First-principles data

[DFT-PBEsol] Cu2ZnGeS2Se2 (Pmn21), iodine incorporated on the sulfur sublattice (IS) (site 1 of 2), 12.5% I: computed gap between filled and empty levels = 0.000 eV
[HSE03] GdCu2Ge2 (I4/mmm), (100) face, 4.0 Å film: computed band gap = 0.00 eV
[DFT-PBEsol] InGa5P2As4 (Pmm2), neutral phosphorus-on-arsenic antisite (PAs) (site 3 of 4), 24-atom cell, from the pure elements: defect formation energy = -0.14 eV
[r2SCAN+rVV10] Sr2MgAu4Si3 (P-4m2), nickel incorporated on the silicon sublattice (NiSi) (4-fold site), 1 in 12: density of states within about 0.4 eV of the Fermi level = 0.418 states/eV per atom
[DFT (r2SCAN)] SrNiCu2 (R-3m), (10-10) face, 5.9 Å film: computed band gap = 0.00 eV
[mBEEF] ZrMoGe (Pnma) (remark: doubtful: it includes the strain energy of another functional's geometry): energy of formation = -0.65 eV/atom
[DFT-PBEsol] TiRuFeGe (F-43m) (remark: without LO-TO splitting): top optical phonon = 270 cm-1
[DFT (r2SCAN)] HfRe3S4Te4 (R3m), neutral S vacancy (next to 1 Hf and 2 Re), 24-atom cell, from the pure elements: defect formation energy = 3.66 eV
[HISS] InGaO2 (R-3m), (11-20) face, 4.5 Å film: ionization energy = 4.48 eV
[DFT-PBEsol] RuPd2NiGe2 (P42/nmc), (001) face, 6.4 Å film: work function = 4.78 eV
[rev-vdW-DF2] NbW4S10 (Cm), neutral missing sulfur atom (VS) (site 6 of 10), 30-atom cell, from the pure elements (remark: doubtful: it includes the strain energy of another functional's geometry): defect formation energy = 3.38 eV
[hybrid DFT (HSE06)] RhPtNiGa (F-43m), (110) face, 8.4 Å film: computed band gap = 0.00 eV
[MACE-MPA-0 (machine-learned potential)] IrRh2Co4Ni (I4/mmm): volume = 12.5 Å³/atom
[r2SCAN+SOC] SrLaSi4 (I-4m2), neutral missing strontium atom (VSr), 30-atom cell: density of states within about 0.4 eV of the Fermi level = 0.286 states/eV per atom
[DFT (r2SCAN)] Ni3Fe (P4/nmm), (100) face, 6.1 Å film: work function = 4.31 eV
[HISS] CaCl2, (101) film, about 14 Å thick, with Br for the outermost Cl: ionization energy = 8.17 eV
[DFT (r2SCAN)] BaIrS2 (Cmcm): density = 6.566 g/cm³, mean distance to the nearest neighbour = 2.542 Å, lattice constant a = 6.668 Å, lattice constant b = 10.84 Å, lattice constant c = 5.512 Å, mean distance from S to its 2 nearest neighbours = 2.340 Å
[N12-SX] Cd4ZnTe5 (I-4), (100) face, 10.1 Å film: ionization energy = 5.40 eV
[DFT-PBEsol] HfPt8 (I4/mmm), neutral oxygen interstitial (O_i), 27-atom cell, Pt-rich (remark: doubtful): defect formation energy = 1.71 eV
[AM05] CaAg5 (F-43m), neutral missing calcium atom (VCa), 24-atom cell, Ca-rich (remark: doubtful): defect formation energy = 2.95 eV
[DFT-PBEsol] cubic perovskite strontium metasilicate, lead incorporated on the strontium sublattice (PbSr), 1 in 8: computed widest gap near the Fermi level = 2.901 eV, computed gap between filled and empty levels = 2.901 eV
[DFT (r2SCAN)] PdNi2B (Cmcm), (001) face, 10.0 Å film: mean distance to the nearest neighbour = 2.078 Å, distance between the film's outermost nuclei = 8.914 Å, shortest distance between two atoms = 1.993 Å
[CAM-B3LYP] chalcopyrite copper aluminum disulfide: computed widest gap near the Fermi level = 6.152 eV, computed gap between filled and empty levels = 6.152 eV; vs expt.: band gap = 3.49 eV (chalcopyrite)
[DFT-PBEsol] Ga8Ge (C2/m), tin incorporated on the gallium sublattice (SnGa) (next to 8 Ga and 1 Ge), 1 in 24: lattice constant a = 2.817 Å, lattice constant b = 15.77 Å, lattice constant c = 7.581 Å, mean distance from the doped site to its 9 nearest neighbours = 2.920 Å, change in volume per atom = 2.200 %